Calculated properties

1. antimony triselenide (Pnma), two-dimensional structure, layer count 2: PBEsol+D3(BJ) electron affinity 4.3 eV; vs measured: Sb2Se3 (Pnma): electron affinity 4.15 eV